- gaseous AlMe2(PH3), name: dimethyl(phosphine)aluminium: ωB97M-V//ωB97X-D3(BJ) RMS radius of the vertically ionized orbital 2.0 Å
- gaseous Hf(SiMe3)(OMe)3, name: trimethoxo(trimethylsilyl)hafnium: ωB97M-V//ωB97X-D3(BJ) RMS radius of the vertically ionized orbital 1.9 Å
- gaseous AlMe(nBu), name: butyl(methyl)aluminium: ωB97M-V//ωB97X-D3(BJ) RMS radius of the vertically ionized orbital 1.9 Å
- gaseous SiMe(OEt)2, name: diethoxo(methyl)silicon: ωB97M-V//ωB97X-D3(BJ) RMS radius of the vertically ionized orbital 1.7 Å
- gaseous Ga(GeH3)Cl2, name: dichloro(germyl)gallium: ωB97M-V//ωB97X-D3(BJ) RMS radius of the vertically ionized orbital 2.3 Å
- gaseous Si(NEt2)(OMe)2, name: (diethylamido)dimethoxosilicon: ωB97M-V//ωB97X-D3(BJ) RMS radius of the vertically ionized orbital 1.8 Å
- gaseous SiHFI, name: fluoroiodosilyl radical: ωB97M-V//ωB97X-D3(BJ) RMS radius of the vertically ionized orbital 1.9 Å
- gaseous In(OiPr)2, name: diisopropoxoindium: ωB97M-V//ωB97X-D3(BJ) RMS radius of the vertically ionized orbital 2.1 Å
- gaseous SnF(dmamp), name: (1-dimethylamino-2-methyl-2-propoxo)fluorotin: ωB97M-V//ωB97X-D3(BJ) RMS radius of the vertically ionized orbital 2.1 Å
- gaseous Pd(PF3), name: (trifluorophosphine)palladium: ωB97M-V//ωB97X-D3(BJ) RMS radius of the vertically ionized orbital 1.4 Å
- gaseous Ti(SiMe3)Cl3, name: trichloro(trimethylsilyl)titanium: ωB97M-V//ωB97X-D3(BJ) RMS radius of the vertically ionized orbital 1.8 Å
- gaseous Hf(SiCl3)Cl3, name: trichloro(trichlorosilyl)hafnium: ωB97M-V//ωB97X-D3(BJ) RMS radius of the vertically ionized orbital 2.1 Å